Computed values

Within G₀W₀@r2SCAN, cubic NbN is found to have an excited-electron lifetime at 2 eV from one-shot GW of 4.4 fs, a λ$_{IMFP}$ of electrons at an energy of 2 eV (G0W0) of 2.2 nm, a λ$_{IMFP}$ of electrons at an energy of 5 eV (G0W0) of 0.99 nm, a quasihole lifetime at 2 eV from one-shot GW of 5.3 fs and an inelastic mean free path (IMFP) of 2 eV holes from G₀W₀ of 5.1 nm.

L12 SnPd$_{3}$ in No. 221 was studied in G₀W₀@r2SCAN, where its excited-electron lifetime at 2 eV from one-shot GW equals 14.8 fs, its λ$_{IMFP}$ of electrons at an energy of 2 eV (G0W0) equals 15.8 nm, its λ$_{IMFP}$ of electrons at an energy of 5 eV (G0W0) equals 2.95 nm, its quasihole lifetime at 2 eV from one-shot GW equals 4.8 fs and its inelastic mean free path (IMFP) of 2 eV holes from G₀W₀ equals 1.0 nm.

Within G₀W₀@r2SCAN, Mg6GaGe2 in P-62m is found to have an excited-electron lifetime at 2 eV from one-shot GW of 13.5 fs, a λ$_{IMFP}$ of electrons at an energy of 2 eV (G0W0) of 10.1 nm, a λ$_{IMFP}$ of electrons at an energy of 5 eV (G0W0) of 2.0 nm, a quasihole lifetime at 2 eV from one-shot GW of 4.6 fs and an inelastic mean free path (IMFP) of 2 eV holes from G₀W₀ of 4.0 nm.

Within G₀W₀@r2SCAN, Y3AlN in Pm-3m is found to have an excited-electron lifetime at 2 eV from one-shot GW of 3.9 fs, a λ$_{IMFP}$ of electrons at an energy of 2 eV (G0W0) of 1.1 nm, a λ$_{IMFP}$ of electrons at an energy of 5 eV (G0W0) of 0.5 nm, a quasihole lifetime at 2 eV from one-shot GW of 5.4 fs and an inelastic mean free path (IMFP) of 2 eV holes from G₀W₀ of 2.0 nm.